Relaxed structures from a DFT study of interstitial Co inside the layer in free-standing monolayer 1T-HfS2

They can include metastable forms and reference structures, such as a clean host or a free molecule. Learned potentials proposed many of the starting structures, and made any amorphous part.

A slab (CoHf36S72, charge +1, net moment 2 μB), relaxed in rev-vdW-DF2:
109
Lattice="21.7761 0 0 -10.888 18.8586 0 0 0 19" pbc="T T F"
Co 9.074 17.809 7.785
S 19.961 1.099 8.23
S 7.214 16.738 8.231
S 10.934 16.738 8.229
S 1.793 1.036 8.286
S 5.438 1.043 8.273
S 9.075 1.044 8.273
S 12.71 1.043 8.276
S 16.353 1.036 8.289
S -0.019 4.179 8.295
S 3.623 4.189 8.273
S 7.257 4.189 8.266
S 10.892 4.189 8.267
S 14.526 4.188 8.276
S 18.166 4.179 8.296
S -1.814 7.331 8.276
S 1.818 7.334 8.272
S 5.441 7.337 8.272
S 9.074 7.338 8.266
S 12.707 7.336 8.272
S 16.33 7.334 8.273
S -3.632 10.476 8.274
S 0.004 10.476 8.274
S 3.631 10.476 8.273
S 7.258 10.486 8.274
S 10.889 10.485 8.273
S 14.517 10.475 8.272
S -5.446 13.622 8.276
S -1.814 13.624 8.275
S 1.819 13.623 8.278
S 5.445 13.643 8.297
S 9.073 13.646 8.286
S 12.703 13.642 8.295
S -7.277 16.753 8.295
S -3.627 16.766 8.273
S 0 16.766 8.274
S 3.65 16.753 8.298
Hf 3.639 0.004 9.727
Hf 7.263 0.007 9.727
Hf 10.885 0.007 9.73
Hf 14.51 0.004 9.731
Hf 1.823 3.149 9.727
Hf 5.447 3.145 9.718
Hf 9.074 3.147 9.715
Hf 12.701 3.145 9.72
Hf 16.325 3.148 9.729
Hf 0.016 6.301 9.713
Hf 3.638 6.286 9.729
Hf 7.262 6.285 9.713
Hf 10.886 6.285 9.714
Hf 14.511 6.286 9.729
Hf 18.131 6.301 9.714
Hf -5.442 9.43 9.73
Hf -1.814 9.432 9.719
Hf 1.814 9.43 9.73
Hf 5.449 9.423 9.729
Hf 9.074 9.427 9.719
Hf 12.699 9.423 9.727
Hf -3.625 12.571 9.718
Hf -0.002 12.571 9.719
Hf 3.625 12.552 9.715
Hf 7.257 12.563 9.728
Hf 10.891 12.562 9.727
Hf 14.524 12.552 9.714
Hf -5.423 15.721 9.714
Hf -1.814 15.715 9.731
Hf 1.794 15.722 9.716
Hf 0.008 0.002 9.766
Hf 18.143 0.002 9.768
Hf -1.814 3.203 9.806
Hf -9.023 15.687 9.803
Hf 5.393 15.687 9.808
Hf 9.074 15.706 9.766
S 0.003 2.087 11.189
S 3.629 2.095 11.172
S 7.259 2.099 11.168
S 10.888 2.1 11.17
S 14.518 2.096 11.176
S 18.147 2.088 11.191
S 1.813 5.239 11.173
S 5.448 5.237 11.168
S 9.074 5.239 11.164
S 12.7 5.237 11.17
S 16.335 5.24 11.174
S -1.814 5.255 11.198
S -3.627 8.38 11.174
S -0.001 8.38 11.174
S 3.63 8.382 11.174
S 7.262 8.38 11.168
S 10.886 8.381 11.168
S 14.517 8.382 11.174
S -5.444 11.528 11.174
S -1.814 11.525 11.17
S 1.816 11.527 11.175
S 5.444 11.527 11.174
S 9.075 11.526 11.172
S 12.704 11.527 11.172
S -7.246 14.661 11.197
S -3.632 14.667 11.174
S 0.003 14.667 11.175
S 3.617 14.66 11.2
S 7.269 14.67 11.191
S 10.881 14.669 11.19
S -9.078 17.817 11.19
S -5.445 17.81 11.172
S -1.815 17.812 11.175
S 1.815 17.81 11.175
S 5.451 17.817 11.193
S 9.074 17.811 11.215

A slab (CoHf36S72, net moment 1 μB), relaxed in rev-vdW-DF2:
109
Lattice="21.7761 0 0 -10.888 18.8586 0 0 0 19" pbc="T T F"
S 1.885 1.088 8.001
S 16.264 1.087 8.004
S 19.961 1.136 8
S 0.017 4.224 8.05
S 3.655 4.211 8.05
S 7.254 10.445 8.049
S 10.893 10.445 8.049
S 9.073 13.539 8
S 7.18 16.719 8.001
S 10.966 16.718 7.999
S 5.474 1.059 8.051
S 9.074 1.051 8.06
S 12.673 1.059 8.051
S 7.267 4.195 8.061
S 10.88 4.194 8.061
S 14.493 4.21 8.05
S 18.129 4.224 8.051
S -1.815 7.347 8.084
S 1.813 7.346 8.078
S 5.447 7.332 8.059
S 9.074 7.324 8.06
S 12.699 7.331 8.059
S 16.334 7.346 8.078
S -3.623 10.48 8.095
S -0.007 10.481 8.095
S 3.618 10.472 8.078
S 14.53 10.472 8.078
S -5.433 13.613 8.084
S -1.815 13.613 8.096
S 1.803 13.614 8.084
S 5.423 13.588 8.05
S 12.724 13.587 8.05
S -7.22 16.761 8.051
S -3.619 16.754 8.079
S -0.009 16.755 8.079
S 3.592 16.761 8.052
Co 9.072 17.811 8.224
Hf 3.681 0.002 9.492
Hf 14.466 0.003 9.49
Hf 0.153 0.089 9.486
Hf 17.995 0.087 9.493
Hf 9.073 3.145 9.517
Hf 19.962 3.128 9.464
Hf 1.844 3.185 9.488
Hf 5.459 3.151 9.517
Hf 12.689 3.151 9.517
Hf 16.304 3.184 9.491
Hf -3.622 6.285 9.528
Hf -0.008 6.285 9.528
Hf 3.631 6.301 9.51
Hf 7.261 6.284 9.516
Hf 10.886 6.284 9.516
Hf 14.516 6.3 9.51
Hf -5.438 9.432 9.534
Hf 1.808 9.433 9.534
Hf 5.431 9.419 9.51
Hf 9.073 9.411 9.515
Hf 12.715 9.419 9.509
Hf 7.236 12.525 9.489
Hf 10.912 12.525 9.491
Hf -7.254 12.58 9.529
Hf 3.626 12.579 9.528
Hf 9.073 15.536 9.486
Hf -5.449 15.708 9.53
Hf -1.815 15.708 9.535
Hf 1.818 15.709 9.53
Hf 5.457 15.722 9.466
Hf 12.688 15.723 9.463
Hf -3.615 18.852 9.51
Hf -0.014 18.852 9.511
Hf -1.815 9.429 9.552
Hf -3.628 12.571 9.552
Hf 0 12.572 9.552
S 9.075 17.81 10.67
S 0.023 2.128 10.939
S 3.638 2.1 10.942
S 14.509 2.101 10.943
S 18.124 2.129 10.941
S 9.073 11.514 10.941
S 7.243 14.63 10.94
S 10.904 14.63 10.939
S -9.034 17.815 10.939
S 5.403 17.814 10.942
S 7.263 2.096 10.964
S 10.884 2.096 10.964
S -1.814 5.224 10.96
S 1.827 5.241 10.965
S 5.447 5.242 10.963
S 9.074 5.238 10.967
S 12.7 5.242 10.964
S 16.32 5.241 10.965
S -3.633 8.377 10.989
S 0.004 8.378 10.989
S 3.636 8.378 10.976
S 7.258 8.377 10.963
S 10.89 8.377 10.963
S 14.511 8.378 10.976
S -5.449 11.523 10.989
S -1.815 11.524 11.001
S 1.82 11.523 10.989
S 5.448 11.513 10.964
S 12.699 11.512 10.965
S -7.271 14.674 10.961
S -3.631 14.672 10.99
S 0.001 14.672 10.99
S 3.642 14.674 10.961
S -5.436 17.82 10.966
S -1.815 17.818 10.977
S 1.807 17.82 10.966
